When PtZn (space group C2/m) is calculated with DFT-PBE, the density of states within about 0.4 eV of the Fermi level is 0.229 states/eV per atom, the Drude plasma energy (mean over directions) is 7.294 eV and the resistivity times mean free path, ρλ (mean over directions) is 10.80 10⁻¹⁶ Ω m².

We ran DFT-PBEsol on a neutral Cu interstitial in Ge7C (space group P-43m) (32-atom cell) (remark: doubtful) and found that its density of states within about 0.4 eV of the Fermi level is 0.179 states/eV per atom.

When a Fe_{Ni} center in CoNiSi4 (space group P4/mmm, tetragonal) (substitution level 1/4) is calculated with AM05, the density of states within about 0.4 eV of the Fermi level is 0.283 states/eV per atom.

We ran DFT-PBE on Ni substituting for Cr in Sr3CrN3 (space group P63/m) (1 in 4) and found that its density of states within about 0.4 eV of the Fermi level is 0.303 states/eV per atom, its spin polarisation near the Fermi level is -12.23 %, its net spin moment of the cell is 1.827 μB and its largest spin moment on one atom is 0.709 μB.

When HfTaNbC3 (space group Imm2, orthorhombic) is calculated with DFT (LDA), the density of states within about 0.4 eV of the Fermi level is 0.287 states/eV per atom.

We ran DFT-PBE on a Pb_{Tl} center in Tl2VCS (space group P-6m2, hexagonal) (12.5% Pb doping) and found that its density of states within about 0.4 eV of the Fermi level is 0.557 states/eV per atom, its spin polarisation near the Fermi level is 55.59 %, its net spin moment of the cell is 4.198 μB and its largest spin moment on one atom is 0.980 μB.

We ran DFT-PBE on Ti2TaNi2PdGe3 (space group Amm2, orthorhombic) and found that its density of states within about 0.4 eV of the Fermi level is 0.674 states/eV per atom and its energy of mixing from Ti2TaPd3Ge3 and Ti2TaNi3Ge3 in the Amm2 structure is 3.174 meV/atom.

When a Mn_{Mg} center in CaMg4Y (space group F-43m, cubic) (substitution level 1/16) is calculated with DFT-PBEsol, the density of states within about 0.4 eV of the Fermi level is 0.857 states/eV per atom, the spin polarisation near the Fermi level is -9.47 % and the largest spin moment on one atom is 3.807 μB.

When α-Mg is calculated with r2SCAN+rVV10, the density of states within about 0.4 eV of the Fermi level is 0.353 states/eV per atom.

We ran DFT-PBEsol on KTiO3 (space group Pmm2, orthorhombic) and found that its density of states within about 0.4 eV of the Fermi level is 0.530 states/eV per atom.

We ran DFT-PBE on an Al_{Si} center (next to 6 Co, 1 Ru and 6 Si) in RuCo3Si4 (space group R3, rhombohedral) (12.5% Al doping) and found that its density of states within about 0.4 eV of the Fermi level is 0.510 states/eV per atom, its spin polarisation near the Fermi level is -32.99 %, its net spin moment of the cell is 2.932 μB and its largest spin moment on one atom is 0.472 μB.

We ran rev-vdW-DF2 on Nb6AlAu (space group Pm-3, cubic) (remark: doubtful) and found that its density of states within about 0.4 eV of the Fermi level is 1.296 states/eV per atom.

We ran DFT-PBE on Pd substituting for Au (site 2 of 3) in Au5CuSn6 (space group P-3m1) (20% Pd) and found that its density of states within about 0.4 eV of the Fermi level is 0.385 states/eV per atom.

We ran WC on a Hf_{Sc} center in ScTaMo4 (space group F-43m, cubic) (substitution level 1/4) and found that its density of states within about 0.4 eV of the Fermi level is 0.578 states/eV per atom.

We ran DFT-PBE on Ge2Si3C3Sn2 (space group P3m1, trigonal) and found that its density of states within about 0.4 eV of the Fermi level is 0.112 states/eV per atom.

We ran DFT-r2SCAN on a sheet of TaMoTe2Se2 (remark: doubtful) and found that its density of states within about 0.4 eV of the Fermi level is 0.511 states/eV per atom.